Simulation summary

At the DFT (PBEsol) level, TiCo2Pt (P4/mmm) (-2.25% biaxial strain in the (001) plane, other dimensions held) (remark: doubtful: the cells may be in different spin or electronic states, so their differences needn't come from the stated change) shows a density of states within about 0.2 eV of the Fermi level of 0.813 states/eV per atom, a mean Fermi velocity of 3.112 10⁵ m/s, a largest spin moment on one atom of 0.000 μB, an energy relative to the unstrained cell of 10.96 meV/atom and a mean in-plane stress, positive in tension of -11.90 GPa.

According to DFT (PBEsol), Cu5Si (P-62m) has a density of states within about 0.2 eV of the Fermi level of 0.314 states/eV per atom, a shear modulus (Hill average) of 57.41 GPa, a Young's modulus (Hill average) of 154.8 GPa, an elastic constant C11 of 244.8 GPa, an elastic constant C12 of 154.5 GPa and an elastic constant C13 of 107.8 GPa.

According to HSE06 hybrid DFT, CrB-type MoB (+0.5% biaxial strain in the (010) plane) has a density of states within about 0.2 eV of the Fermi level of 0.339 states/eV per atom, a mean Fermi velocity of 7.445 10⁵ m/s, an energy relative to the unstrained cell of 0.912 meV/atom and a mean in-plane stress, positive in tension of 3.113 GPa.

According to DFT-LDA, Ca2Au (I4/mmm) (remark: doubtful) has a density of states within about 0.2 eV of the Fermi level of 0.711 states/eV per atom and a mean Fermi velocity of 5.121 10⁵ m/s.

At the HSE06 hybrid DFT level, Rh3Ga2Al (P4/mmm) (on the lattice of Co3Ga2Al) shows a density of states within about 0.2 eV of the Fermi level of 0.169 states/eV per atom.

At the r2SCAN meta-GGA level, CdSn3Se4 (P4/mmm) (+1.5% shear strain between [100] and [001]) shows a density of states within about 0.2 eV of the Fermi level of 0.074 states/eV per atom, an energy relative to the unstrained cell of 0.328 meV/atom and a shear stress of 0.267 GPa.

According to N12, TaSe2 (R-3m) has a density of states within about 0.2 eV of the Fermi level of 0.553 states/eV per atom and a mean Fermi velocity of 4.863 10⁵ m/s.

According to HSE06 hybrid DFT, B33 NiTi (Cmcm) (-1% biaxial strain in the (001) plane) has a density of states within about 0.2 eV of the Fermi level of 0.251 states/eV per atom, a mean Fermi velocity of 4.009 10⁵ m/s, an energy relative to the unstrained cell of 1.590 meV/atom and a mean in-plane stress, positive in tension of -2.234 GPa.

At the r2SCAN+rVV10 level, γ''-NbNi3 shows a density of states within about 0.2 eV of the Fermi level of 0.393 states/eV per atom and a mean Fermi velocity of 4.241 10⁵ m/s.

At the DFT (PBEsol) level, NbPd2 (Immm) shows a density of states within about 0.2 eV of the Fermi level of 0.609 states/eV per atom, a mean Fermi velocity of 5.575 10⁵ m/s, a Drude plasma energy (mean over directions) of 6.055 eV and a resistivity times mean free path, ρλ (mean over directions) of 8.160 10⁻¹⁶ Ω m².

According to rev-vdW-DF2, AgCu2AsTe4 (I-42m) has a density of states within about 0.2 eV of the Fermi level of 0.431 states/eV per atom.

At the HSE06 hybrid DFT level, TiZrGe (I4/mmm) (on the lattice of TiVGe) shows a density of states within about 0.2 eV of the Fermi level of 0.367 states/eV per atom.

At the SCAN level, fluorite-type AuAl2 (-1.5% biaxial strain in the (111) plane, other dimensions held) shows a density of states within about 0.2 eV of the Fermi level of 0.285 states/eV per atom, a mean Fermi velocity of 11.35 10⁵ m/s, an energy relative to the unstrained cell of 7.725 meV/atom and a mean in-plane stress, positive in tension of -4.655 GPa.

According to HSEsol+SOC, TaMo2VSi4 (Pmm2) has a density of states within about 0.2 eV of the Fermi level of 0.388 states/eV per atom.

According to r2SCAN meta-GGA, HfMoS3Te (P3m1) (at 1 GPa) has a density of states within about 0.2 eV of the Fermi level of 0.532 states/eV per atom.

At the HSE06 hybrid DFT level, Ga4AlN4As (I-4m2) (at 5 GPa) shows a density of states within about 0.2 eV of the Fermi level of 0.049 states/eV per atom.